Relaxed structures from a DFT study of interstitial V at the Frank partial of interstitial type in Si (Fd-3m)

They can include metastable forms and reference structures, such as a clean host or a free molecule. Learned potentials proposed many of the starting structures, and made any amorphous part.

The defect in the dipole's cell (Si624V, charge -1, net moment 2 μB), relaxed in r2SCAN:
625
Lattice="20.0514 -20.3168 -0.0005 20.2121 20.3168 -0.0013 0 0 15.3992" pbc="T T T"
Si 25.356 -12.391 0.013
Si 25.379 -10.049 0.041
Si 18.657 -9.757 0.019
Si 14.121 -9.164 0.011
Si 20.908 -9.001 0.031
Si 14.142 -6.772 0.042
Si 32.244 -3.945 0.001
Si 23.307 5.945 0.026
Si 18.801 9.018 0.027
Si 21.046 9.779 0.004
Si 14.33 10.038 0.049
Si 14.35 12.38 0.024
Si 27.662 -9.523 0.076
Si 27.678 -7.142 0.079
Si 20.946 -6.648 0.06
Si 29.964 -6.648 0.081
Si 16.378 -5.901 0.058
Si 23.23 -5.949 0.068
Si 29.938 -4.291 0.137
Si 23.283 -3.565 0.089
Si 16.39 -3.522 0.101
Si 11.805 -2.812 0.115
Si 25.576 -2.832 0.098
Si 18.667 -2.74 0.098
Si 18.678 -0.366 0.139
Si 20.931 0.387 0.105
Si 21.011 2.76 0.078
Si 14.163 2.882 0.148
Si 27.814 2.993 0.089
Si 16.448 3.596 0.112
Si 23.279 3.566 0.053
Si 16.495 5.971 0.079
Si 9.777 6.555 0.117
Si 18.772 6.668 0.054
Si 12.047 7.119 0.098
Si 12.049 9.493 0.077
Si 25.457 -0.391 0.161
Si 9.754 4.16 0.167
Si 28.921 -1.135 0.315
Si 14.175 0.464 0.26
Si 11.914 -0.297 0.42
Si 27.51 0.67 0.803
Si 8.302 -1.334 1.482
Si 6.015 -1.132 1.612
Si 5.947 1.128 1.669
Si 19.733 -19.144 1.788
Si 6.391 -4.758 1.847
Si 8.509 -3.629 1.843
Si 35.882 -1.964 1.821
Si 33.78 -1.134 1.802
Si 33.68 1.131 1.793
Si 31.393 1.355 1.813
Si 3.837 1.959 1.763
Si 37.794 1.977 1.789
Si 22.133 16.017 1.845
Si 22.092 18.357 1.755
Si 19.946 19.162 1.787
Si 24.113 -16.058 1.881
Si 17.552 -15.996 1.87
Si 19.748 -15.2 1.877
Si 26.441 -13.251 1.937
Si 13.081 -13.205 1.893
Si 19.757 -12.866 1.909
Si 15.265 -12.231 1.908
Si 21.993 -12.133 1.921
Si 15.279 -9.873 1.934
Si 10.813 -9.56 1.901
Si 17.509 -9.017 1.947
Si 10.862 -7.184 1.892
Si 33.346 -4.757 1.928
Si 35.637 -4.264 1.894
Si 31.18 3.676 1.883
Si 26.622 3.836 1.943
Si 6.357 4.741 1.9
Si 33.306 4.784 1.876
Si 26.657 6.206 1.923
Si 28.83 7.258 1.898
Si 22.192 9.047 1.932
Si 28.885 9.626 1.894
Si 17.688 9.814 1.95
Si 24.417 9.914 1.914
Si 17.714 12.149 1.921
Si 24.431 12.267 1.887
Si 19.944 12.887 1.899
Si 26.618 13.234 1.869
Si 19.942 15.218 1.868
Si 28.747 -10.445 2.006
Si 22.028 -9.794 1.952
Si 24.306 -9.158 1.966
Si 31.027 -7.551 2.007
Si 24.354 -6.786 1.988
Si 17.532 -6.656 1.979
Si 26.642 -6.151 2
Si 12.986 -6.029 1.971
Si 19.795 -5.879 1.987
Si 26.696 -3.725 2.013
Si 12.974 -3.594 2.03
Si 19.829 -3.517 2.017
Si 28.965 -3.002 2.026
Si 22.116 -2.777 2.016
Si 15.236 -2.741 2.035
Si 22.027 -0.402 2.033
Si 24.238 0.386 2.022
Si 17.59 2.795 2.039
Si 24.42 2.798 1.981
Si 19.874 3.533 2.011
Si 19.911 5.897 1.981
Si 13.111 6.19 2.027
Si 22.168 6.687 1.96
Si 15.389 6.815 2.002
Si 8.694 7.494 2.025
Si 15.416 9.176 1.974
Si 10.972 10.404 2.006
Si 13.27 13.234 1.952
Si 17.567 0.419 2.091
Si 10.788 3.152 2.126
Si 13.069 3.787 2.064
Si 15.305 -0.347 2.158
Si 10.873 0.717 2.422
Si 27.475 0.756 3.221
Si 8.822 -0.062 3.344
Si 5.035 -1.92 3.559
Si 7.143 1.598 3.59
Si 20.743 -18.34 3.72
Si 32.607 -1.595 3.733
Si 2.881 -1.152 3.672
Si 36.875 -1.149 3.739
Si 30.95 0.091 3.712
Si 2.832 1.16 3.688
Si 36.836 1.166 3.728
Si 34.689 1.935 3.701
Si 18.956 18.352 3.725
Si 20.824 -15.997 3.798
Si 23.042 -15.258 3.808
Si 16.463 -15.226 3.803
Si 16.435 -12.903 3.829
Si 23.079 -12.944 3.843
Si 18.648 -12.092 3.838
Si 11.961 -10.22 3.828
Si 9.713 -6.533 3.809
Si 5.186 -4.209 3.763
Si 9.732 -4.145 3.792
Si 27.808 3.066 3.82
Si 7.438 3.883 3.821
Si 29.962 4.224 3.807
Si 34.508 4.231 3.797
Si 29.986 6.599 3.817
Si 32.127 7.736 3.818
Si 27.74 10.269 3.825
Si 21.054 12.12 3.826
Si 27.788 12.63 3.802
Si 16.627 12.948 3.846
Si 23.263 12.937 3.808
Si 16.658 15.261 3.819
Si 23.228 15.256 3.774
Si 18.87 16.01 3.794
Si 25.359 -12.385 3.861
Si 25.384 -10.041 3.888
Si 18.662 -9.75 3.868
Si 27.669 -9.509 3.924
Si 14.124 -9.16 3.861
Si 20.913 -8.996 3.879
Si 27.688 -7.124 3.923
Si 14.144 -6.769 3.892
Si 20.952 -6.641 3.906
Si 29.965 -6.58 3.925
Si 16.381 -5.899 3.908
Si 23.236 -5.941 3.912
Si 29.951 -4.18 3.928
Si 32.267 -3.887 3.851
Si 23.299 -3.556 3.936
Si 25.595 -2.807 3.929
Si 18.674 -2.738 3.949
Si 28.895 -0.91 3.931
Si 25.463 -0.361 3.888
Si 21.024 2.758 3.94
Si 23.294 3.558 3.92
Si 23.315 5.938 3.89
Si 16.495 5.971 3.929
Si 18.771 6.669 3.905
Si 25.537 6.849 3.885
Si 12.046 7.12 3.95
Si 18.801 9.019 3.876
Si 25.567 9.227 3.855
Si 12.048 9.495 3.931
Si 21.045 9.781 3.856
Si 14.33 10.037 3.898
Si 14.352 12.379 3.873
Si 16.395 -3.52 3.951
Si 11.805 -2.813 3.966
Si 18.704 -0.365 4.012
Si 20.972 0.385 3.992
Si 14.163 2.881 3.996
Si 16.447 3.596 3.964
Si 9.752 4.16 4.016
Si 9.776 6.556 3.966
Si 14.173 0.463 4.11
Si 11.912 -0.298 4.269
Si 8.298 -1.333 5.331
Si 6.011 -1.132 5.461
Si 5.94 1.129 5.52
Si 33.81 -1.127 5.642
Si 33.766 1.139 5.633
Si 31.505 1.386 5.577
Si 3.828 1.96 5.616
Si 22.096 18.358 5.612
Si 19.95 19.162 5.649
Si 19.748 -19.144 5.655
Si 24.11 -16.058 5.731
Si 17.555 -15.994 5.726
Si 19.75 -15.201 5.729
Si 13.085 -13.2 5.742
Si 10.863 -7.19 5.744
Si 6.389 -4.755 5.698
Si 35.64 -4.263 5.744
Si 8.508 -3.628 5.694
Si 35.904 -1.966 5.671
Si 37.814 1.979 5.669
Si 31.182 3.68 5.724
Si 6.355 4.742 5.748
Si 33.304 4.792 5.726
Si 28.888 9.608 5.75
Si 24.427 12.277 5.74
Si 26.617 13.238 5.722
Si 19.946 15.217 5.72
Si 22.136 16.017 5.697
Si 26.44 -13.25 5.786
Si 19.755 -12.869 5.76
Si 15.268 -12.226 5.757
Si 21.99 -12.139 5.771
Si 15.282 -9.869 5.783
Si 22.019 -9.803 5.801
Si 10.814 -9.568 5.753
Si 24.295 -9.176 5.815
Si 17.512 -9.013 5.796
Si 24.329 -6.811 5.836
Si 17.537 -6.651 5.828
Si 26.609 -6.186 5.846
Si 12.986 -6.031 5.821
Si 19.802 -5.874 5.835
Si 33.347 -4.755 5.769
Si 24.465 2.782 5.843
Si 26.716 3.651 5.832
Si 19.91 5.898 5.832
Si 26.708 6.085 5.8
Si 22.167 6.687 5.812
Si 28.837 7.232 5.754
Si 22.19 9.048 5.784
Si 15.417 9.174 5.822
Si 17.689 9.813 5.8
Si 24.41 9.928 5.771
Si 17.716 12.147 5.771
Si 19.945 12.887 5.75
Si 13.27 13.236 5.797
Si 28.746 -10.442 5.853
Si 31.021 -7.526 5.851
Si 26.655 -3.773 5.866
Si 12.975 -3.596 5.88
Si 19.839 -3.509 5.865
Si 22.134 -2.775 5.864
Si 15.237 -2.742 5.884
Si 22.169 -0.397 5.896
Si 17.562 0.418 5.942
Si 24.451 0.387 5.898
Si 17.59 2.794 5.889
Si 19.873 3.534 5.862
Si 13.069 3.783 5.913
Si 13.111 6.184 5.874
Si 15.389 6.813 5.851
Si 8.694 7.495 5.874
Si 10.968 10.418 5.853
Si 28.97 -3.3 5.992
Si 15.301 -0.348 6.007
Si 10.787 3.151 5.975
Si 29.002 -0.941 6.321
Si 10.872 0.716 6.271
Si 8.822 -0.062 7.192
Si 5.038 -1.919 7.411
Si 30.919 0.011 7.358
Si 7.144 1.598 7.437
Si 32.603 -1.625 7.548
Si 2.885 -1.15 7.527
Si 2.833 1.161 7.548
Si 20.744 -18.341 7.589
Si 5.185 -4.207 7.615
Si 9.732 -4.146 7.64
Si 36.868 -1.15 7.599
Si 36.827 1.164 7.601
Si 34.679 1.933 7.576
Si 23.228 15.258 7.628
Si 18.871 16.01 7.643
Si 18.951 18.353 7.585
Si 20.822 -15.999 7.652
Si 23.04 -15.261 7.66
Si 16.457 -15.228 7.655
Si 16.43 -12.906 7.681
Si 23.075 -12.948 7.694
Si 25.355 -12.393 7.712
Si 18.643 -12.098 7.689
Si 11.96 -10.232 7.679
Si 25.376 -10.051 7.74
Si 18.656 -9.757 7.719
Si 14.122 -9.165 7.711
Si 20.905 -9.007 7.73
Si 14.145 -6.773 7.742
Si 9.713 -6.535 7.658
Si 32.27 -3.914 7.699
Si 27.896 2.82 7.749
Si 7.437 3.883 7.669
Si 29.958 4.17 7.663
Si 34.501 4.228 7.651
Si 23.321 5.931 7.734
Si 29.985 6.562 7.672
Si 25.547 6.83 7.712
Si 32.122 7.72 7.668
Si 18.8 9.019 7.727
Si 25.572 9.214 7.689
Si 21.044 9.781 7.707
Si 14.331 10.034 7.744
Si 27.741 10.264 7.673
Si 21.054 12.12 7.677
Si 14.353 12.375 7.717
Si 27.789 12.626 7.651
Si 16.627 12.946 7.695
Si 23.261 12.94 7.662
Si 16.661 15.259 7.667
Si 27.66 -9.525 7.775
Si 27.667 -7.143 7.778
Si 20.938 -6.655 7.758
Si 29.956 -6.649 7.817
Si 23.219 -5.967 7.765
Si 16.382 -5.9 7.757
Si 23.265 -3.589 7.791
Si 16.397 -3.52 7.8
Si 25.555 -2.889 7.803
Si 11.805 -2.814 7.816
Si 18.678 -2.739 7.796
Si 18.721 -0.366 7.843
Si 20.999 0.381 7.814
Si 21.032 2.755 7.782
Si 14.163 2.881 7.846
Si 16.447 3.596 7.813
Si 23.304 3.551 7.763
Si 16.494 5.971 7.778
Si 9.775 6.555 7.814
Si 18.77 6.669 7.755
Si 12.046 7.115 7.793
Si 12.05 9.487 7.769
Si 29.971 -4.285 7.875
Si 25.548 -0.462 7.865
Si 9.751 4.16 7.865
Si 27.828 0.257 8.001
Si 14.172 0.463 7.96
Si 11.912 -0.299 8.119
Si 8.302 -1.333 9.18
Si 6.016 -1.131 9.312
Si 5.948 1.129 9.371
Si 31.344 1.297 9.353
Si 19.731 -19.144 9.521
Si 6.39 -4.757 9.547
Si 8.509 -3.629 9.542
Si 35.869 -1.965 9.522
Si 33.76 -1.141 9.484
Si 33.64 1.12 9.453
Si 3.838 1.959 9.469
Si 37.79 1.975 9.541
Si 22.132 16.022 9.547
Si 22.096 18.361 9.465
Si 19.95 19.163 9.504
Si 24.111 -16.059 9.582
Si 17.547 -15.998 9.579
Si 19.743 -15.205 9.581
Si 26.438 -13.254 9.637
Si 13.073 -13.219 9.594
Si 19.749 -12.874 9.612
Si 15.258 -12.238 9.608
Si 21.984 -12.145 9.623
Si 15.276 -9.878 9.634
Si 10.812 -9.572 9.601
Si 17.506 -9.02 9.647
Si 10.863 -7.193 9.592
Si 33.357 -4.773 9.614
Si 35.644 -4.269 9.592
Si 26.704 3.647 9.645
Si 31.168 3.624 9.575
Si 6.356 4.739 9.599
Si 33.29 4.766 9.581
Si 26.703 6.077 9.625
Si 28.836 7.218 9.6
Si 22.192 9.045 9.631
Si 28.889 9.598 9.597
Si 17.687 9.814 9.649
Si 24.417 9.914 9.612
Si 17.714 12.148 9.622
Si 24.43 12.267 9.585
Si 19.943 12.889 9.6
Si 13.271 13.219 9.643
Si 26.617 13.236 9.569
Si 19.943 15.219 9.571
Si 28.744 -10.452 9.706
Si 22.012 -9.81 9.653
Si 24.288 -9.186 9.668
Si 31.033 -7.589 9.708
Si 24.316 -6.823 9.691
Si 17.531 -6.658 9.679
Si 26.597 -6.216 9.71
Si 12.986 -6.033 9.67
Si 19.794 -5.881 9.687
Si 26.629 -3.809 9.733
Si 12.975 -3.597 9.729
Si 19.83 -3.517 9.719
Si 22.12 -2.785 9.722
Si 15.238 -2.742 9.732
Si 22.123 -0.406 9.745
Si 17.593 2.793 9.736
Si 24.456 2.762 9.684
Si 19.879 3.531 9.706
Si 19.913 5.895 9.679
Si 13.11 6.185 9.723
Si 22.171 6.684 9.657
Si 15.388 6.814 9.7
Si 8.691 7.488 9.724
Si 15.416 9.175 9.672
Si 10.975 10.374 9.703
Si 28.915 -3.224 9.794
Si 17.576 0.417 9.78
Si 24.381 0.361 9.755
Si 10.786 3.152 9.824
Si 13.068 3.784 9.761
Si 15.309 -0.348 9.851
Si 28.766 -0.774 10.102
Si 10.872 0.717 10.119
Si 8.825 -0.063 11.042
Si 30.796 -0.081 11.173
Si 5.041 -1.919 11.261
Si 7.15 1.598 11.288
Si 20.753 -18.342 11.436
Si 32.544 -1.669 11.385
Si 2.889 -1.152 11.378
Si 36.85 -1.151 11.443
Si 2.841 1.159 11.398
Si 36.74 1.161 11.448
Si 34.557 1.905 11.422
Si 18.937 18.355 11.431
Si 20.824 -16 11.501
Si 23.04 -15.262 11.51
Si 16.444 -15.241 11.507
Si 16.42 -12.917 11.532
Si 23.074 -12.95 11.545
Si 18.635 -12.104 11.54
Si 11.958 -10.235 11.528
Si 9.713 -6.535 11.506
Si 5.186 -4.207 11.463
Si 9.733 -4.146 11.489
Si 32.254 -3.959 11.534
Si 7.439 3.882 11.521
Si 29.937 4.146 11.509
Si 34.482 4.209 11.506
Si 29.985 6.547 11.52
Si 32.116 7.716 11.517
Si 25.574 9.205 11.534
Si 27.74 10.262 11.517
Si 21.053 12.121 11.525
Si 27.789 12.625 11.497
Si 16.627 12.946 11.547
Si 23.26 12.942 11.502
Si 16.657 15.26 11.521
Si 23.227 15.259 11.473
Si 18.867 16.011 11.495
Si 25.354 -12.397 11.563
Si 25.374 -10.055 11.591
Si 18.652 -9.762 11.57
Si 27.659 -9.534 11.628
Si 14.119 -9.168 11.561
Si 20.902 -9.009 11.581
Si 27.663 -7.155 11.635
Si 14.143 -6.775 11.592
Si 20.936 -6.657 11.61
Si 29.947 -6.655 11.616
Si 23.217 -5.965 11.621
Si 16.379 -5.902 11.608
Si 23.269 -3.585 11.648
Si 18.671 -2.74 11.648
Si 21.029 2.755 11.631
Si 27.833 2.864 11.573
Si 23.302 3.549 11.607
Si 23.32 5.929 11.58
Si 16.493 5.971 11.626
Si 18.768 6.669 11.6
Si 25.551 6.816 11.553
Si 12.049 7.108 11.648
Si 18.799 9.019 11.574
Si 12.054 9.476 11.628
Si 21.042 9.782 11.552
Si 14.332 10.033 11.597
Si 14.354 12.375 11.571
Si 29.949 -4.288 11.669
Si 16.392 -3.522 11.651
Si 25.558 -2.872 11.667
Si 11.805 -2.813 11.663
Si 18.709 -0.367 11.697
Si 25.488 -0.439 11.703
Si 20.98 0.381 11.67
Si 14.162 2.882 11.693
Si 16.446 3.597 11.658
Si 9.753 4.159 11.716
Si 9.777 6.553 11.665
Si 14.172 0.463 11.802
Si 27.681 0.405 11.928
Si 11.912 -0.299 11.964
Si 8.306 -1.333 13.03
Si 6.019 -1.132 13.162
Si 5.953 1.128 13.221
Si 33.713 -1.16 13.32
V 29.447 -0.73 13.284
Si 33.518 1.094 13.32
Si 31.191 1.244 13.324
Si 3.845 1.96 13.316
Si 22.094 18.357 13.311
Si 19.948 19.161 13.346
Si 19.723 -19.146 13.351
Si 24.113 -16.058 13.432
Si 17.55 -16.001 13.423
Si 19.745 -15.204 13.429
Si 13.061 -13.228 13.444
Si 10.812 -9.57 13.449
Si 10.861 -7.191 13.441
Si 6.391 -4.756 13.395
Si 35.629 -4.263 13.44
Si 8.51 -3.628 13.391
Si 35.839 -1.957 13.358
Si 37.779 1.971 13.36
Si 31.124 3.601 13.445
Si 6.357 4.74 13.45
Si 33.264 4.752 13.43
Si 28.836 7.224 13.445
Si 28.888 9.602 13.442
Si 24.409 9.928 13.446
Si 24.427 12.277 13.426
Si 19.944 12.887 13.45
Si 26.617 13.238 13.415
Si 19.943 15.218 13.42
Si 22.134 16.016 13.397
Si 26.44 -13.253 13.487
Si 19.751 -12.872 13.46
Si 15.249 -12.244 13.458
Si 21.986 -12.142 13.472
Si 15.273 -9.883 13.484
Si 22.018 -9.805 13.503
Si 24.294 -9.176 13.517
Si 17.503 -9.023 13.497
Si 31.023 -7.561 13.543
Si 24.333 -6.81 13.541
Si 17.529 -6.659 13.53
Si 12.984 -6.033 13.519
Si 19.793 -5.881 13.539
Si 33.343 -4.77 13.474
Si 24.443 2.778 13.539
Si 26.694 3.664 13.507
Si 19.907 5.898 13.525
Si 26.698 6.091 13.485
Si 22.164 6.688 13.499
Si 22.189 9.049 13.476
Si 15.417 9.175 13.524
Si 17.689 9.812 13.5
Si 10.971 10.394 13.546
Si 17.715 12.147 13.472
Si 13.267 13.223 13.495
Si 28.745 -10.452 13.558
Si 26.614 -6.182 13.559
Si 26.692 -3.767 13.58
Si 12.973 -3.596 13.578
Si 19.826 -3.516 13.569
Si 29.01 -3.217 13.61
Si 22.114 -2.779 13.571
Si 15.234 -2.742 13.583
Si 22.105 -0.4 13.603
Si 17.553 0.418 13.625
Si 24.357 0.381 13.605
Si 17.586 2.795 13.583
Si 19.869 3.535 13.552
Si 13.07 3.783 13.613
Si 13.112 6.184 13.578
Si 15.39 6.814 13.552
Si 8.694 7.489 13.576
Si 15.295 -0.348 13.699
Si 10.788 3.152 13.675
Si 10.876 0.716 13.97
Si 8.828 -0.064 14.894
Si 5.041 -1.921 15.109
Si 7.152 1.598 15.14
Si 2.888 -1.152 15.222
Si 2.839 1.159 15.238
Si 34.574 1.91 15.231
Si 20.751 -18.341 15.269
Si 20.825 -15.999 15.348
Si 16.449 -15.238 15.349
Si 5.187 -4.21 15.312
Si 9.733 -4.144 15.339
Si 32.599 -1.659 15.279
Si 36.841 -1.151 15.28
Si 36.752 1.162 15.269
Si 34.49 4.213 15.339
Si 27.788 12.631 15.345
Si 23.23 15.253 15.325
Si 18.864 16.012 15.342
Si 18.93 18.356 15.27
Si 23.042 -15.26 15.359
Si 16.424 -12.913 15.378
Si 23.077 -12.947 15.393
Si 18.64 -12.099 15.388
Si 11.959 -10.225 15.378
Si 9.713 -6.532 15.355
Si 30.925 -0.006 15.365
Si 7.44 3.883 15.371
Si 29.943 4.202 15.382
Si 29.983 6.586 15.374
Si 25.523 6.869 15.382
Si 32.121 7.729 15.37
Si 25.56 9.24 15.37
Si 27.739 10.271 15.362
Si 21.055 12.119 15.375
Si 16.624 12.949 15.394
Si 23.265 12.933 15.356
Si 16.652 15.263 15.366
